Computed values

monoclinic HfO2 in P2_1/c, Se atom occupying an O lattice site, charge +3, spin 1/2, on the O site with 3 Hf at a mean 2.08 Å, about C1 symmetry, nucleus: Hf with 6 O at 2.00 to 2.30 Å and 1 Se at 2.55 Å, 2.55 Å from the atom with the most spin
functional: DD-PBE0 on HSE06 geometries
remark: this charge is never the stable one
local spin population from Voronoi analysis: 0.001 electrons

4H-SiC, Cl–As complex (Cl_C–As_Si), 4H polytype, charge +1, spin 1/2, on the hexagonal site of C and the hexagonal site of Si, about Cs symmetry, nucleus: C with 4 Si at 1.88 to 1.89 Å, 4.4 Å from the atom with the most spin
functional: r2SCAN on HSE06 geometries
local spin population from Voronoi analysis: 0.015 electrons